Formula & Space group & Functional & Mean atomic volume [Å^3/atom] \\
\hline
GeInSbSe & No. 156 & r2SCAN+D3(BJ) & 29.6 \\